Computed values

## cubic Au2InScF6 (space group Fm-3m)
DFT-LDA results
mean density of states in a window of roughly ±0.2 eV centred on EF: 0.355 states/eV per atom

## hexagonal NbWS2Se2 (space group P-6m2), external pressure of 1 GPa
GFN1-xTB (tight binding) results
mean density of states in a window of roughly ±0.2 eV centred on EF: 0.823 states/eV per atom

## α-AuTi3
r2SCAN meta-GGA results
mean density of states in a window of roughly ±0.2 eV centred on EF: 1.466 states/eV per atom
GH: 23.19 GPa
polycrystalline Young's modulus (Hill): 66.03 GPa
stiffness matrix element C11: 180.7 GPa
stiffness matrix element C12: 125.7 GPa
stiffness matrix element C44: 20.68 GPa

## trigonal CuSbCl2I2 (space group P3m1), external pressure of 3 GPa
PBE+D3(BJ) results
mean density of states in a window of roughly ±0.2 eV centred on EF: 0.570 states/eV per atom

## tetragonal ordered PbSn0.5Ge0.5 (space group P-4m2), -1% strain applied along the [110] axis
DFT (PBEsol) results
mean density of states in a window of roughly ±0.2 eV centred on EF: 0.202 states/eV per atom
average Fermi velocity: 6.908 10⁵ m/s
E_strained − E_unstrained: 0.258 meV atom⁻¹
stress along the uniaxial loading direction (positive for tension): -0.238 GPa

## rhombohedral CoFe (space group R-3m)
DFT (PBE) results
mean density of states in a window of roughly ±0.2 eV centred on EF: 1.087 states/eV per atom
average Fermi velocity: 2.943 10⁵ m/s
spin polarisation of the electronic states near the Fermi level: -51.59 %
maximum local spin moment: 2.439 μ_B
experimental value: CoFe (Pm-3m): ordered moment 2.9 μB (for Fe, ordered alloy, neutron diffraction and magnetometer)

## rock-salt NbC, external pressure of 4.5 GPa
r2SCAN meta-GGA results
mean density of states in a window of roughly ±0.2 eV centred on EF: 0.347 states/eV per atom
average Fermi velocity: 8.550 10⁵ m/s

## L12 Cu3Ag (space group Pm-3m), +1% biaxial strain in the (001) plane
AM05 results
mean density of states in a window of roughly ±0.2 eV centred on EF: 0.271 states/eV per atom
E_strained − E_unstrained: 1.190 meV atom⁻¹
average in-plane stress (tensile positive): 1.135 GPa

## Ag (space group Fm-3m)
TPSS results
mean density of states in a window of roughly ±0.2 eV centred on EF: 0.265 states/eV per atom
average Fermi velocity: 14.18 10⁵ m/s

## Pb4C3Ge (space group P3m1)
rev-vdW-DF2 results
mean density of states in a window of roughly ±0.2 eV centred on EF: 0.321 states/eV per atom

## ScVAs3I3 (space group Pm), -1.2% biaxial strain in the (001) plane
PBE+D3(BJ) results
mean density of states in a window of roughly ±0.2 eV centred on EF: 0.447 states/eV per atom
spin polarisation of the electronic states near the Fermi level: 64.89 %
maximum local spin moment: 1.999 μ_B
E_strained − E_unstrained: 1.849 meV atom⁻¹
average in-plane stress (tensile positive): -0.897 GPa

## tetragonal Fe4CoNi5 (space group P4/mmm), with the lattice vectors of Fe4CoPt5
AM05 results
mean density of states in a window of roughly ±0.2 eV centred on EF: 1.007 states/eV per atom
spin polarisation of the electronic states near the Fermi level: -64.01 %
maximum local spin moment: 2.891 μ_B

## orthorhombic TiNbO4 (space group Cmmm)
DFT (PBE) results
mean density of states in a window of roughly ±0.2 eV centred on EF: 0.596 states/eV per atom
structural energy difference relative to the P-421m form: -2.31 meV atom⁻¹

## rhombohedral CoAl (space group R-3m), (0001) plane strained biaxially by +1%
LDA (VWN) results
mean density of states in a window of roughly ±0.2 eV centred on EF: 0.961 states/eV per atom
average Fermi velocity: 3.373 10⁵ m/s
spin polarisation of the electronic states near the Fermi level: -11.58 %
maximum local spin moment: 0.490 μ_B

## trigonal AuCuIn2Sn4 (space group P-3m1), (10-10) plane strained biaxially by -0.8%
PBE+D3 results
mean density of states in a window of roughly ±0.2 eV centred on EF: 0.362 states/eV per atom

## monoclinic NiPt3GeSi3 (space group Pm)
DFT (PBE) results
mean density of states in a window of roughly ±0.2 eV centred on EF: 0.307 states/eV per atom